First-principles data

When an isolated TiO2(100) slab of 8 cation layers cleaved from bulk anatase (I41/amd) (2×1 periodicity, peroxide formed by adding 3 O to each face per 72 Å² cell) is calculated with r²SCAN on r²SCAN+rVV10 geometries (remark: not checked against measurements; these methods wrongly put other TiO2 phases below rutile), the E_rel (refs. bulk P42/mnm rutile and free O2, 0 K) is 321.0 meV per cation and the E_rel of the parent bulk (ref. bulk rutile, P42/mnm) is -42.5 meV per cation.